DFT results

Formula  Symmetry  System  Theory  Remark  Result
gas-phase oxidative addition Mo(CH2CHCH2)Cp(CO) + HCl → MoH(CH2CHCH2)CpCl(CO)  -  -  ωB97X-D3(BJ)  a species has a lower, rearranged form; the path may end in a higher isomer of the product  Hirshfeld charge on the Mo in the product 0.41 e
Si(OEt)4 adsorbed on Ge(100)-(2×1), with one OH and one H on each dimer, and every OH on the same side of the row  -  coverage 0.78 per nm², intact  r2SCAN+rVV10  -  deformation energy of the surface 0.18 eV; deformation energy of the adsorbate 0.17 eV; interaction energy of the deformed adsorbate and surface -1.38 eV; nonlocal dispersion term of the adsorption energy -0.56 eV
cleavage of CH3CH2OH* into CH3CH2O* and H* on the (111) face of iridium predosed with 2.5 Me-amd per square nanometre  -  1.61 nm² cell, Me-amd: N,N'-dimethylacetamidinate  optB88-vdW//rev-vdW-DF2  the same calculation in rev-vdW-DF2 missed its lab check on clean surfaces' barriers  activation barrier from the adsorbed reactant 0.74 eV; reverse activation barrier from the separately adsorbed products 0.55 eV
cadmium telluride  F-43m  Al on Cd's site at the Te core of the Frank partial of interstitial type, (111) stacking fault bounded by a 1/3⟨111⟩ partial running along ⟨110⟩, minimum-energy core found, linear defect density 1 per 18.5 Å  DFT (r2SCAN)  -  distance from Al to its nearest atom (at the core, charge +1) 2.59 Å; Löwdin charge of Al (at the core, charge +1) 0.22 e; distance of its best site from the core's centre (charge +1) 5.0 Å; excess Voronoi volume of its best site in the clean core (charge +1) -8.4 %
clean Al(111)  -  ordered monolayer of the amine C10H6F17N (R-NH2 → RNH2*, R = 1H,1H,2H,2H-perfluorodecyl), surface density 2.9 molecules per nm², 1 in each cell  r2SCAN+rVV10 on rev-vdW-DF2 geometries  not checked against measurements  work function of the uncoated surface 4.13 eV
solid C8H24B2N2 (SMILES CC(C)(C)[NH+]1[BH2-][NH+](C(C)(C)C)[BH2-]1)  -  molecular crystal, space group Pbca, 4 formula units per primitive cell  rev-vdW-DF2  -  mean B-N bond length 1.603 Å; shortest intermolecular H-H contact 2.02 Å; shortest intermolecular C-H contact 2.75 Å; shortest intermolecular B-H contact 3.08 Å
Ti diffusion along the Rh Σ5(001) twist GB (fcc)  -  -  DFT (PBEsol)  the same calculation in r2SCAN missed its lab check; may depend on the cell's width  segregation energy from its most stable site in bulk Rh (negative if bound) -0.16 eV
quartz (silica)  P3221  lithium–hafnium defect pair (Li_{i}–Hf_{Si}), charge 0, spin 1/2, about C2 symmetry, nucleus: O with 1 Si at 1.59 Å, 1 Li at 1.82 Å and 1 Hf at 2.04 Å, 2.04 Å from the atom with the most spin, mean of 2 alike  r2SCAN on HSE06 geometries  this charge is never the stable one; in a test radical the isotropic part was over 25% off the all-electron value  isotropic ¹⁷O hyperfine coupling a -31.0 MHz; axial ¹⁷O hyperfine coupling b (A∥ = a + 2b) -4.47 MHz
hydroxylated monoclinic HfO2 (-111) facet with 2.3 terminal OH and 2.3 μ-OH groups per nm²  -  surface Hf atom (bonded to 6 O, and to Si of the adsorbate; 1.5 Å below the adsorbate-free surface's top heavy atom) beside intact adsorbed SiH2, surface coverage 0.76 nm⁻²  r2SCAN on r2SCAN+rVV10 geometries  -  Bader charge of Hf (ground state) 2.52 e; Bader charge of Hf (with the core hole, counting its charge) 2.51 e
wurtzite aluminum nitride  P63mc  zirconium–gallium defect pair (ZrAl–GaAl), charge 0, spin 1/2, about Cs symmetry, nucleus: Al with 4 N at 1.87 to 1.93 Å, 2.93 Å from the atom with the most spin, mean of 2 alike  DD-PBE0 on HSE06 geometries  the isotropic part lacks core polarization  isotropic ²⁷Al hyperfine coupling a 4.51 MHz; axial ²⁷Al hyperfine coupling b (A∥ = a + 2b) -0.64 MHz
near-interfacial H_i defect in the SiO2-on-Si(001) structure (model #3)  -  a-SiO2 at 1.3 Å from interface 1, q = +1 with 1 bonded Si, q = -1 with 1 bonded Si, Fermi level at E_V(Si), against gas-phase H2 molecules  HISS  one site in one model; its rebonding leaves an atom further out short of a bond; the H stays a proton, with its electrons on the stack's own atoms; not checked against measurements  formation energy (charge 0) 1.05 eV
Sn_5 cluster supported on a WS2 monolayer  -  lowest total energy among the structures sampled, no cluster-surface reaction  DFT (PBEsol)  the same calculation in r2SCAN+rVV10 missed its lab check; the program warned about an electronic state  binding energy per atom against free atoms (positive if bound) 2.80 eV
reaction Ru(EtCp)2* → Ru(cyclo[C(CHCH3)CHCHCHCH])(EtCp)* + H* on Ru(0001) precovered with 3.8 CO per nm²  -  surface cell area 1.59 nm²  optB88-vdW//rev-vdW-DF2  the same calculation in rev-vdW-DF2 missed its lab check on clean surfaces' barriers  activation barrier from the adsorbed reactant 0.52 eV; energy of the transition state less that on the clean surface, both relative to the gas -0.36 eV
cubic Sc2O3  Ia-3  vacancy of O, net spin 0 μB at charge 0 and 1 μB at charge -1  hybrid DFT (HSE06)  such energies were too low in their lab check  vertical photoionization energy (electron release from charge -1) 1.06 eV; vertical emission energy if radiative (hole capture at charge -1) 4.65 eV
AlCl3 adsorbed on the mixed aluminum/cobalt-terminated (110) face of CoAl already covered with 6.6 chlorine atoms per square nanometer  -  surface cell area 0.91 nm²  RPBE//rev-vdW-DF2  the same calculation in rev-vdW-DF2 missed its lab check on clean surfaces; the layer rearranges into a higher form than its reference, and a lower one may exist; an adsorbed state may be short-lived; it may split as it lands  change in adsorption energy from the clean surface (positive if weaker) 1.48 eV
amorphous Si3N4 with 4.3 NH2 and 4.3 NH per nm²  -  etch step (*N)3Si(NH2) + HF(g) + HF(g) → (*N)2SiF(NH2) + *NH + HF(g) (HF breaking the Si-N back bond, with a second HF as the proton's relay), Si site, starting Si-N bonds (Å): 1.73, 1.73, 1.79, 1.79, cell 1.16 nm²  rev-vdW-DF2//r2SCAN+rVV10  not checked against measurements; a proton is already shared or passed in the adsorbed state; one patch of a glass that a learned potential made; one site of one small amorphous model; the surface is metastable, as it has a lower form  co-adsorption energy of both molecules before reaction (negative if bound) -1.80 eV
gaseous VHEt3  -  name: triethylhydridovanadium  PBE0-D3(BJ)//ωB97X-D3(BJ)  not checked against measurements  vertical ionization energy 7.24 eV; adiabatic ionization energy (the cation is rearranged) 5.49 eV; vertical electron affinity 0.99 eV; adiabatic electron affinity 1.58 eV; anion vertical detachment energy 1.91 eV
clean TiN(100) slab  -  N atom (in H6NSi2; bonded to 2 Si, and to Ti of the surface) of the adsorbed product of the step SiH3(NSi2H6) → SiH3* + NSi2H6*, surface coverage 0.86 nm⁻²  r2SCAN ΔSCF on r2SCAN+rVV10 geometries  not checked against measurements; the program warned about the relaxation's electronic state; the product may have lower forms  core-level N 1s binding-energy shift (relative to N bonded to 3 Si in gaseous SiH3(NSi2H6), after adding the adsorbate-free surface's work function) -3.41 eV; initial-state part of the N 1s shift (relative to N bonded to 3 Si in gaseous SiH3(NSi2H6), after adding the adsorbate-free surface's work function) -1.02 eV; final-state (screening) part of the N 1s shift (relative to N bonded to 3 Si in gaseous SiH3(NSi2H6), after adding the adsorbate-free surface's work function) -2.39 eV
reaction (EtCp)* → cyclo[C(CHCH3)CHCHCHCH]* + H* on Co/Si-terminated CoSi2(110)  -  -  harmonic transition-state theory on RPBE//rev-vdW-DF2  -  log10 of the forward rate constant in s⁻¹ (200 °C) 6.2; log10 of the forward rate constant in s⁻¹ (300 °C) 7.0; log10 of the forward rate constant in s⁻¹ (400 °C) 7.6; log10 of the backward rate constant in s⁻¹ (300 °C, per site at unit coverages) 9.8
a vacancy of Pt beside an adatom of H in free-standing monolayer 1T-PtSe2  -  -  rev-vdW-DF2  depends on the cell's size; the same atoms are lower as another defect; such values missed their lab check  transition level above valence band (0/-1) 1.27 eV; transition level below conduction band (0/-1) 0.04 eV; transition level relative to the vacuum level (0/-1) -4.59 eV
single Ge adatom on clean MgO(100)  -  -  rev-vdW-DF2  not checked against measurements  adsorption energy from the free atom (negative if bound) -1.564 eV
clean Au(111)  -  band of the antisymmetric deformation of CH3 bonded to Si (mixed with the umbrella of CH3 bonded to N; 7 modes per cell) at the reacting site after the step SiMe3(NMe2) → SiMe3* + NMe2*, cell area 1.2 nm²  rev-vdW-DF2  not checked against measurements; the real surface's full reconstruction is left out; the product may have lower forms  infrared intensity (per cell, field normal to the surface) 3.2 km/mol
wurtzite-structure Al0.67Sc0.33N with 16.7% of its cation sites occupied by Y  -  (0001) thin film, in-plane biaxial strain -1%, one Al24Sc16Y8N48 quasirandom supercell, homogeneous ferroelectric switching along the path through the planar h-BN-like configuration  DFT (r2SCAN)  not checked against measurements  switching barrier 239.2 meV per formula unit; energy of the reversed state relative to the start, with the dopants left in place -1.0 meV per formula unit
CoFe  Pm-3m  in tension along [110], other stresses relaxed  RPBE  past the first instability in PBEsol  true tensile stress (at 15% tensile strain) 27.3 GPa; true tensile stress (at 17.5% tensile strain) 29.3 GPa; true tensile stress (at 20% tensile strain) 30.6 GPa; true tensile stress (at 22.5% tensile strain) 31.7 GPa; true tensile stress (at 25% tensile strain) 32.3 GPa; true tensile stress (at 27.5% tensile strain) 32.4 GPa